First-principles data

| compound | symmetry | system | theory | result |
|---|---|---|---|---|
| Sn5SbSe7 | Cmcm | Sn-119 Moessbauer spectrometry | r²SCAN+rVV10 | mean isomer shift δ with respect to CaSnO3 or SnO2 3.39 mm/s |
| Ag3Bi3GeS8 | R-3m | - | DFT-r2SCAN | mh* (ab plane) 0.30 m0; c-axis hole effective mass 0.63 m0 |
| Rb3DyTa2O8 | P-3m1 | - | DFT-r2SCAN | formation energy -2.90 eV/atom |
| MgTaCo2 | Fm-3m | - | r²SCAN with spin–orbit coupling | MAE/V -2.19 MJ/m³; magnetocrystalline energy -0.38 meV per magnetic atom |
| CaEu4F10 | Immm | - | DFT-r2SCAN | fully spin-polarised energy range at the top of the valence band 7.04 eV; spin splitting between the conduction band edges 0.44 eV |
| Sc2RuZn | Fm-3m | - | DFT-r2SCAN | closest Sc–Ru contact distance 2.82 Å; closest Sc–Zn contact distance 2.82 Å |
| Y2Fe3Ir | P63/mmc | - | DFT-r2SCAN | hyperbolic window width 0.00 eV; absorptive part ε2 of the interband dielectric function averaged from 800 to 2500 nm 46 |
| ordered RbHg0.5Cd0.5Cl3 | I4/m | - | r²SCAN+rVV10 | convex hull distance ΔE_hull 24 meV atom⁻¹; cohesive energy per atom 2.79 eV/atom; ρ 4.17 g/cm3; SOC-corrected formation energy -1.623 eV/atom |
| Na2Li2NiF6 | P-31m | - | r²SCAN+U | principal EFG component Vzz at the F site 5.05 ×10²¹ V/m²; electric field gradient asymmetry η at the fluorine nucleus 0.18 |
| Nb2CrMn3 | R-3m | - | DFT-r2SCAN | imaginary part of the interband dielectric function at 3 eV 21; imaginary part of the interband dielectric function at 5 eV 11 |
| YRuSn2 | Cmcm | - | DFT-r2SCAN | ⟨V_Bader⟩(Y) 16.3 Å^3; ⟨V_Bader⟩(Ru) 22.2 Å^3; ⟨V_Bader⟩(Sn) 24.0 Å^3 |
| BaZn3Ga4 | P4/mmm | - | DFT-r2SCAN | imaginary part of the interband dielectric function at 0.5 eV 87; imaginary part of the interband dielectric function at 0.75 eV 49; imaginary part of the interband dielectric function at 1 eV 42; imaginary part of the interband dielectric function at 1.25 eV 33; imaginary part of the interband dielectric function at 1.5 eV 23; imaginary part of the interband dielectric function at 2 eV 17 |